[rev-vdW-DF2] the reaction Ru(C2H5)Cp(CO)2* → Ru(cyclo[CCHCHCHCH])(C2H5)(CO)2* + H* on Ru(0001) precovered with 5.0 O per nm², 1.59 nm² cell: C-H distance in the transition state (breaking bond) = 1.51 Å, magnitude of the transition state's imaginary frequency (rigid slab) = 885 cm-1, net Bader charge on the adsorbate in the transition state = -0.83 e, zero-point correction to the forward barrier = -0.16 eV
[rev-vdW-DF2] the reaction Mo(EtCp)* → Mo(cyclo[C(CH2CH2)CHCHCHCH])* + H* on Mo(110): C-H distance in the transition state (breaking bond) = 1.54 Å, magnitude of the transition state's imaginary frequency (rigid slab) = 1032 cm-1, net Bader charge on the adsorbate in the transition state = -1.51 e, zero-point correction to the forward barrier = -0.17 eV